Simulation summary

At the r²SCAN+D3(BJ) level, orthorhombic CsPbIClBr (Pmmm, no. 47) (remark: doubtful: it includes the strain energy of another functional's geometry) shows an energy of formation of -1.60 eV per atom.
According to TPSS, orthorhombic ordered Sn0.5Ge0.5S (Pmn21, no. 31) (remark: doubtful: it includes the strain energy of another functional's geometry) has an energy of formation of -0.40 eV per atom.
According to r2SCAN meta-GGA, Al2NP (P-3m1) (remark: doubtful: it includes the strain energy of another functional's geometry) has an energy of formation of -0.37 eV per atom.
At the DFT (PBE) level, Pt6InSb (P4/mmm) shows an energy of formation of -0.29 eV per atom.
According to SevenNet-0 (machine-learned potential), anticotunnite Cs2Se (initial structure: P21/c) has an energy of formation of -1.07 eV per atom.
At the r2SCAN meta-GGA level, tetragonal Sr3Hg2 (P4/mbm, no. 127) (remark: doubtful: it includes the strain energy of another functional's geometry) shows an energy of formation of -0.48 eV per atom.
According to DFT (PBE), orthorhombic ordered Hf0.75Ti0.25O2 (C222, no. 21) has an energy of formation of -3.43 eV per atom.
According to r²SCAN+rVV10, orthorhombic Nb2O5 (Pmmn, no. 59) (remark: doubtful: it includes the strain energy of another functional's geometry) has an energy of formation of -2.96 eV per atom. Experimentally, Nb2O5 (phase not stated) has a formation enthalpy of -455.2 kcal/mol (298 K, combustion calorimetry).
According to r2SCAN meta-GGA, Al2CTe (R3m) has an energy of formation of -0.06 eV per atom.
At the PET-MAD-S 1.6+D3(BJ) (machine-learned potential) level, tetragonal H4InNF4 (I4/mcm, no. 140) shows an energy of formation of -1.67 eV per atom.
According to RPBE, tetragonal Pt2Cu (I4/mmm, no. 139) (remark: doubtful: it includes the strain energy of another functional's geometry) has an energy of formation of -0.08 eV per atom.
According to DFT (PBE), hexagonal CdS (P63/mmc, no. 194) has an energy of formation of -0.46 eV per atom. Measurements on CdS (P63mc) find a formation enthalpy of -161.9 kJ/mol (single crystal, 298 K).
According to r2SCAN meta-GGA, GeFe2O4 (Fd-3m) (spins ferromagnetic) (remark: doubtful: it includes the strain energy of another functional's geometry) has an energy of formation of -1.58 eV per atom.
At the DFT (PBE) level, orthorhombic Sm3Ru4Fe4B6 (Fmmm, no. 69) shows an energy of formation of -0.38 eV per atom.
According to DFT (PBE), tetragonal Pb2CuWS6 (I4/m, no. 87) (remark: doubtful: it includes the strain energy of another functional's geometry) has an energy of formation of -0.24 eV per atom.
According to PET-OMat-S (machine-learned potential), cubic HfZr2Zn (Fm-3m, no. 225) has an energy of formation of 0.04 eV per atom.